[r2SCAN+rVV10] As1 Cs1 K2 (space group Fm3̄m), (1 0 0)-oriented surface: specific surface energy = 0.36 J m⁻²
[r2SCAN] B1 Fe2 Pd6 (space group Fm3̄m), (2 1 1)-oriented surface: specific surface energy = 1.72 J m⁻²
[r2SCAN] CsK₄BaMg₈Ga₈(NO)F₄₈·2H₂O (space group P1), (1̄ 1 1)-oriented surface (remark: may be polar): specific surface energy = 0.60 J m⁻²
[r2SCAN] monoclinic molybdenum dioxide, (1 1 1̄)-oriented surface: specific surface energy = 1.73 J m⁻²
[r2SCAN] magnesium orthosilicate (space group P3̄m1), (112̄1)-oriented surface: specific surface energy = 1.45 J m⁻²
[r2SCAN] Fe8 Si1 (space group R3̄), (32̄1̄2)-oriented surface: specific surface energy = 2.59 J m⁻²
[r2SCAN] Ni2 Pd4 Sc1 (space group Cmmm), (1 5 1)-oriented surface: specific surface energy = 1.74 J m⁻²
[r2SCAN] Ba1 O3 Re1 (space group P6₃/mmc), (101̄0)-oriented surface: specific surface energy = 1.27 J m⁻²
[r2SCAN+rVV10] Ag1 As1 Mo2 S3 (space group Pm), (1 0 1)-oriented surface (remark: may be polar): specific surface energy = 0.94 J m⁻²
[r2SCAN] β-diniobium carbide (space group P3̄1m), (21̄1̄2)-oriented surface: specific surface energy = 3.02 J m⁻²
[r2SCAN+rVV10] InSn2Sb (space group I-42d), (116) surface: specific surface energy = 0.58 J m⁻²
[PBEsol] BiPt3O4 (space group Pm-3n), (310) surface (remark: perhaps lowered by a distortion): specific surface energy = 0.34 J m⁻²
[r2SCAN] Fe4 Li1 N4 (space group P4̄3m), (1 1 0)-oriented surface: specific surface energy = 0.87 J m⁻²
[r2SCAN] In1 Pt1 Tb1 (space group P6̄2m), (303̄2)-oriented surface: specific surface energy = 1.22 J m⁻²
[r2SCAN] cubic LAO (space group Pm3̄m), (1 1 0)-oriented surface: specific surface energy = 1.65 J m⁻²
[r2SCAN] Cs4 Si1 Te4 (space group P4̄3n), (2 1 0)-oriented surface: specific surface energy = 0.18 J m⁻²